Computed values

Task: estimate the HSE06 result for a complex of zirconium on the gallium site and calcium on the gallium site in beta-Ga$_{2}$O$_{3}$.
Answer: transition level above valence band (+1/0) 0.49 eV and transition level below conduction band (+1/0) 3.70 eV

Task: estimate the r2SCAN with HSE06 band edges result for a hafnium-on-potassium antisite in K$_{2}$HfH$_{6}$ (space group P$\bar{6}$2m, hexagonal).
Answer: transition level above valence band (+3/+2) 2.61 eV, transition level below conduction band (+3/+2) 2.27 eV, transition level above valence band (+2/+1) 3.36 eV, transition level below conduction band (+2/+1) 1.53 eV, transition level above valence band (+1/0) 3.51 eV and transition level below conduction band (+1/0) 1.38 eV

Q: What does r2SCAN with HSE06 band edges give for Dy vacancy in monoclinic Dy2O3 (space group C2/m) (site 4i at 0.19 0 0.14) (remark: 4f levels left out)?
A: The transition level above valence band (-2/-3) is 1.71 eV and the transition level below conduction band (-2/-3) is 3.85 eV.

Q: What does r2SCAN+rVV10 with HSE06 band edges give for nitrogen on the sulfur site in Bi$_{2}$Se$_{2}$S (space group R3m, rhombohedral)?
A: The transition level above valence band (+3/-1) is 0.33 eV and the transition level below conduction band (+3/-1) is 0.78 eV.